Task: estimate the DFT-HSE06 result for V_O in C22H24N4O4Zn (space group P-1) (Wyckoff position 2i (0.12, 0.82, 0.14)).
Answer: trap level E_t − E_v (2+/0) 0.64 eV and trap depth E_c − E_t (2+/0) 2.22 eV

Q: What does DFT-HSE06 give for V_Sb in GaAlSb2 (space group P-4m2)?
A: The trap level E_t − E_v (+/0) is 0.64 eV, the trap depth E_c − E_t (+/0) is 0.45 eV, the trap level E_t − E_v (0/-) is 0.80 eV, the trap depth E_c − E_t (0/-) is 0.30 eV, the trap level E_t − E_v (-/2-) is 0.84 eV and the trap depth E_c − E_t (-/2-) is 0.26 eV.

Task: estimate the r2SCAN with HSE06 band edges result for S_N in orthorhombic Ta3N5 (Wyckoff position 8f (0, 0.05, 0.12)).
Answer: trap level E_t − E_v (+/0) 2.23 eV and trap depth E_c − E_t (+/0) 0.00 eV

Q: What does DFT-HSE06 give for Mg_In in ScInO3 (space group R-3) (remark: further charges may be stable)?
A: The trap level E_t − E_v (0/-) is 0.75 eV and the trap depth E_c − E_t (0/-) is 4.13 eV.

Task: estimate the DD-RSH-CAM result for substitutional cobalt on the samarium site in CsSmSiS<sub>4</sub> (space group P2<sub>1</sub>2<sub>1</sub>2<sub>1</sub>) (remark: 4f levels left out).
Answer: trap level E_t − E_v (2+/-) 1.22 eV and trap depth E_c − E_t (2+/-) 3.45 eV

Task: estimate the r2SCAN with HSE06 band edges result for Cl_O in scheelite-type KTcO4.
Answer: trap level E_t − E_v (+/0) 2.83 eV, trap depth E_c − E_t (+/0) 1.94 eV, trap level E_t − E_v (0/-) 4.41 eV and trap depth E_c − E_t (0/-) 0.36 eV

Task: estimate the DFT-HSE06 result for Mg_Cu in Cu2CdSnSe2S2 (space group C2).
Answer: trap level E_t − E_v (+/0) 0.86 eV and trap depth E_c − E_t (+/0) 0.00 eV

Q: What does DFT-HSE06 give for Bi_i in CaBi2O4 (space group C2/m) (remark: further charges may be stable)?
A: The trap level E_t − E_v (3+/-) is 2.57 eV, the trap depth E_c − E_t (3+/-) is 0.35 eV, the trap level E_t − E_v (-/2-) is 2.71 eV, the trap depth E_c − E_t (-/2-) is 0.20 eV, the trap level E_t − E_v (2-/3-) is 2.81 eV and the trap depth E_c − E_t (2-/3-) is 0.10 eV.

Q: What does DFT-HSE06 give for N_Te in ZnTe?
A: The trap level E_t − E_v (0/-) is 0.08 eV and the trap depth E_c − E_t (0/-) is 2.24 eV.

Task: estimate the r2SCAN with HSE06 band edges result for O_F in LiSeF5 (space group Cc) (site at 0.33 0.48 0.3, multiplicity 4, Wyckoff letter a).
Answer: trap level E_t − E_v (0/-) 3.42 eV and trap depth E_c − E_t (0/-) 3.74 eV

Task: estimate the DFT-HSE06 result for Mg_Si–K_i in alpha-quartz SiO2 (space group P3221) (remark: the host may rearrange around Mg_Si–K_i(-3); Mg_Si–K_i(-3) may not be converged; at or just beyond a band edge in HSE06).
Answer: trap level E_t − E_v (-/3-) 7.87 eV and trap depth E_c − E_t (-/3-) -0.08 eV

Q: What does DFT-HSE06 give for Ca_La in cubic La2O3 (space group Ia-3) (on the 24d position, fractional coordinates 0.28, 0, 0.25)?
A: The trap level E_t − E_v (2+/+) is 0.29 eV, the trap depth E_c − E_t (2+/+) is 4.65 eV, the trap level E_t − E_v (+/-) is 1.01 eV and the trap depth E_c − E_t (+/-) is 3.93 eV.

Q: What does r2SCAN with HSE06 band edges give for N_O in delafossite CuGaO2 (space group R-3m)?
A: The trap level E_t − E_v (0/-) is 0.19 eV and the trap depth E_c − E_t (0/-) is 2.26 eV.

Task: estimate the DFT-HSE06 result for V_Se in AgMgGaSe3 (space group Cm) (site at 0.5 0 0.72, multiplicity 2, Wyckoff letter a).
Answer: trap level E_t − E_v (2+/0) 0.21 eV and trap depth E_c − E_t (2+/0) 1.09 eV

Q: What does r2SCAN with HSE06 band edges give for Sb vacancy in IrSbAs (space group P21/c) (remark: further charges may be stable)?
A: The trap level E_t − E_v (0/-) is 0.64 eV, the trap depth E_c − E_t (0/-) is 0.64 eV, the trap level E_t − E_v (-/2-) is 0.96 eV and the trap depth E_c − E_t (-/2-) is 0.31 eV.

Task: estimate the DD-RSH-CAM result for Se vacancy in 3R-WSe2 (space group R3m) (site 3a at 0 0 0.25).
Answer: trap level E_t − E_v (0/-) 1.14 eV and trap depth E_c − E_t (0/-) 0.40 eV

Q: What does r2SCAN with HSE06 band edges give for Mg_Y in YAg2GaS4 (space group P1) (site at 0.38 0.59 0.97, multiplicity 1, Wyckoff letter a)?
A: The trap level E_t − E_v (0/-) is 0.50 eV and the trap depth E_c − E_t (0/-) is 1.25 eV.

Task: estimate the DFT-HSE06 result for V_Mo in LiInMo3O8 (space group P3m1).
Answer: trap level E_t − E_v (2+/+) 0.75 eV, trap depth E_c − E_t (2+/+) 1.93 eV, trap level E_t − E_v (+/0) 0.98 eV, trap depth E_c − E_t (+/0) 1.70 eV, trap level E_t − E_v (0/-) 1.60 eV and trap depth E_c − E_t (0/-) 1.08 eV

Q: What does DFT-HSE06 give for H_i in Pb2NbO2(SeO3)2Cl (space group P21)?
A: The trap level E_t − E_v (+/-) is 3.01 eV and the trap depth E_c − E_t (+/-) is 0.58 eV.

Task: estimate the r2SCAN with HSE06 band edges result for interstitial H in CaGeO3 perovskite (space group Pnma).
Answer: trap level E_t − E_v (+/0) 3.86 eV and trap depth E_c − E_t (+/0) 0.02 eV

Task: estimate the r2SCAN with HSE06 band edges result for V_Y in SrYF5 (space group C2/c).
Answer: trap level E_t − E_v (0/-) 1.74 eV, trap depth E_c − E_t (0/-) 7.74 eV, trap level E_t − E_v (-/2-) 1.89 eV, trap depth E_c − E_t (-/2-) 7.59 eV, trap level E_t − E_v (2-/3-) 2.72 eV and trap depth E_c − E_t (2-/3-) 6.76 eV

Task: estimate the r2SCAN with HSE06 band edges result for O vacancy in anatase TiO2 (space group I41/amd) (remark: further charges may be stable).
Answer: trap level E_t − E_v (2+/0) 3.58 eV and trap depth E_c − E_t (2+/0) 0.06 eV

Task: estimate the DFT-HSE06 result for Hg_i in HgZnS2 (space group Cm) (remark: further charges may be stable).
Answer: trap level E_t − E_v (2+/+) 1.49 eV, trap depth E_c − E_t (2+/+) 0.04 eV, trap level E_t − E_v (+/0) 1.52 eV and trap depth E_c − E_t (+/0) 0.00 eV

Task: estimate the r2SCAN with HSE06 band edges result for V_H in alpha-KHF2.
Answer: trap level E_t − E_v (+/0) 1.09 eV, trap depth E_c − E_t (+/0) 8.31 eV, trap level E_t − E_v (0/-) 3.68 eV and trap depth E_c − E_t (0/-) 5.72 eV